According to AM05, monoclinic Y₁₀PN (space group P2/m) (remark: doubtful: it includes the strain energy of another functional's geometry) has a formation energy of -0.53 eV/atom.
At the DFT (PBEsol) level, tetragonal TaNi₆In (space group P4/mmm) shows a formation energy of -0.28 eV/atom.
At the DFT (r2SCAN) level, orthorhombic CsNa₂H₃ (space group Immm) shows a formation energy of -0.27 eV/atom.
According to hybrid DFT (HSE06), In3Ga2Al2N7 (space group I-4m2) has a formation energy of -0.49 eV/atom.
At the DFT (r2SCAN) level, Sr2Au (space group Fm-3m) shows a formation energy of -0.53 eV/atom.
At the DFT (r2SCAN) level, tetragonal Tl₂SbBi (space group I4̄2d) shows a formation energy of 0.13 eV/atom.
According to DFT (r2SCAN), K2InBr5 (space group C2) has a formation energy of -1.61 eV/atom.
According to r2SCAN+SOC, tetragonal TaRh₂Zn (space group P4/mmm) has a formation energy of -0.54 eV/atom.
According to DFT (r2SCAN), tetragonal Ta₂HfW₅ (space group P4̄m2) has a formation energy of 0.00 eV/atom.
At the MACE-MPA-0 (machine-learned potential) level, rhombohedral NbCo₃Si₄ (space group R3) shows a formation energy of -0.43 eV/atom.
At the DFT (PBEsol) level, rhombohedral Pb₃CdSTe₃ (space group R3m) shows a formation energy of -0.38 eV/atom.
According to SOGGA11, orthorhombic CdHgS₂ (space group Pmc2₁) has a formation energy of -0.38 eV/atom.
According to DFT-LDA, cubic RbBaHgAs (space group F4̄3m) (remark: doubtful: it includes the strain energy of another functional's geometry) has a formation energy of -0.59 eV/atom.
At the MACE-MPA-0 (machine-learned potential) level, hexagonal Li₃Ru (space group P6₃/mmc) shows a formation energy of 0.37 eV/atom.
According to MACE-MPA-0 (machine-learned potential), orthorhombic LaZr₃ (space group Cmmm) has a formation energy of 0.17 eV/atom.
According to hybrid DFT (HSE06), orthorhombic CrNi₅ (space group Cmmm) (remark: doubtful) has a formation energy of -0.01 eV/atom.
At the optB86b-vdW level, Hf2AlN (space group Immm) (remark: doubtful: it includes the strain energy of another functional's geometry) shows a formation energy of -0.80 eV/atom.
According to TM, Ba2CaSeO6 (space group Fm-3m) has a formation energy of -2.35 eV/atom.
According to r2SCAN+SOC, tetragonal ScPdIn₂ (space group P4/mmm) has a formation energy of -0.56 eV/atom.
At the DFT (r2SCAN) level, trigonal BeZn₂Se₃ (space group P3m1) shows a formation energy of -0.84 eV/atom.
According to PET-OMat-S (machine-learned potential), tetragonal Ti₃Pt₄ (space group I4/mmm) has a formation energy of -0.83 eV/atom.
At the optB88-vdW level, rhombohedral CuIrS₂ (space group R3̄m) shows a formation energy of -0.44 eV/atom.
According to MS-B86bl, tetragonal CaSiAs₂ (space group I4̄2d) has a formation energy of -0.58 eV/atom.
At the DFT (PBEsol) level, tetragonal TiZrGe (space group P4/nmm) shows a formation energy of -0.51 eV/atom.
At the DFT-LDA level, tetragonal LaAu₄ZnIn (space group I4̄m2) shows a formation energy of -0.55 eV/atom.
At the PET-OMAD-S (machine-learned potential) level, Cs2SnCl2I2 (space group I4/mmm) shows a formation energy of -1.47 eV/atom.
According to DFT-LDA, monoclinic TlK₂InCl₄ (space group P2/m) has a formation energy of -1.53 eV/atom.
According to DFT-LDA, orthorhombic InAlGa₂As₄ (space group Amm2) has a formation energy of -0.31 eV/atom.
According to DFT (r2SCAN), orthorhombic Rb₂NaAgTiS₄ (space group C222) has a formation energy of -1.35 eV/atom.
According to r2SCAN+D3(BJ), C2ZnN2S2 (space group P21/c) has a formation energy of 0.04 eV/atom.
At the PET-OMat-S (machine-learned potential) level, trigonal Zn₃Se₂Te (space group P3m1) shows a formation energy of -0.61 eV/atom.
According to r2SCAN+SOC, tetragonal Pt₃RhCu₂Al₆ (space group I4mm) has a formation energy of -0.76 eV/atom.